Calculated properties

epsilon-Bi2O3, (110) face, top layer BiO, then BiO and 2 O
functional: r²SCAN
surface energy: 0.20 J/m2